Formula & Space group & System & Method & Remark & Result \\
\hline
CuZnSe2 & R3m & +2% biaxial strain in the (0001) plane, other dimensions held & DFT-r2SCAN & - & electronic DOS in a window of about ±0.2 eV centered on the Fermi energy 0.523 states/eV per atom; Fermi-surface average of v$_F$ 4.254 10⁵ m/s; E(ε) − E(0) 8.345 meV per atom; ⟨σ$_∥$⟩ (tension positive) 2.995 GPa \\
InLiS & P4/mmm, No. 123 & - & WC & - & electronic DOS in a window of about ±0.2 eV centered on the Fermi energy 0.305 states/eV per atom; Fermi-surface average of v$_F$ 6.692 10⁵ m/s \\
ScTaS$_2$ & P$\bar{3}$m1, No. 164 & under biaxial strain of +3% in the (11$\bar{2}$0) plane & DFT-PBE & doubtful & electronic DOS in a window of about ±0.2 eV centered on the Fermi energy 0.255 states/eV per atom; Fermi-surface average of v$_F$ 3.067 10⁵ m/s \\
Pd$_2$Au$_3$In$_2$Sn$_3$ & P2/m, No. 10 & - & DFT-PBE & - & electronic DOS in a window of about ±0.2 eV centered on the Fermi energy 0.404 states/eV per atom \\